Calculated properties

Ag on the Cu site at the (101)[010] symmetric tilt grain boundary of θ-CuAl₂ (1.08 at/nm² of solute) was studied in DFT (PBEsol) (remark: not checked against measurements; a lower structure of the clean boundary exists), where its minimum E_seg with respect to an equivalent bulk CuAl₂ site (negative if bound) equals -0.18 eV.